titanium chromium oxide (TiCrO4) (Pmn2_1) was studied in DFT (PBEsol), where its mean atomic volume equals 10.7 Å³/atom.